Computed values

chalcostibite CuSbS2 by DFT (PBE) -> calculated density 4.86 g/cc, decomposition energy (negative if stable) -14 meV/atom, atomisation energy per atom 3.34 eV atom⁻¹; vs lab value: density 4.98 g/cm³ (orthorhombic)
BiSbBr6 (P312) by optB86b-vdW -> calculated density 4.90 g/cc, decomposition energy (negative if stable) 2 meV/atom
BaNiC (Pnma) by DFT (r2SCAN) -> calculated density 5.23 g/cc, atomisation energy per atom 4.63 eV atom⁻¹, Fermi-level density of states 0.132 per eV per atom
ZnAl (P4/nmm) by DFT (r2SCAN) -> calculated density 5.06 g/cc, decomposition energy (negative if stable) 22 meV/atom, atomisation energy per atom 2.51 eV atom⁻¹, Fermi-level density of states 0.27 per eV per atom
Ca3BN3 (P4/mmm) by DFT (r2SCAN) -> calculated density 2.82 g/cc, decomposition energy (negative if stable) -53 meV/atom, atomisation energy per atom 5.10 eV atom⁻¹
CsTl2F3 (P21/m) by r²SCAN+rVV10 -> calculated density 7.02 g/cc, decomposition energy (negative if stable) 27 meV/atom, atomisation energy per atom 3.56 eV atom⁻¹
Ba2PtAg (P21/m) by DFT (r2SCAN) -> calculated density 7.27 g/cc, decomposition energy (negative if stable) 19 meV/atom, atomisation energy per atom 3.74 eV atom⁻¹, Fermi-level density of states 0.61 per eV per atom
Hg5Ga2Te8 (P-4m2) by DFT (PBE) -> calculated density 6.67 g/cc, atomisation energy per atom 1.86 eV atom⁻¹, Fermi-level density of states 0.08 per eV per atom; vs lab value: Hg5Ga2Te8 (sphalerite type, F-43m): density 7.3305 g/cm³ (X-ray density)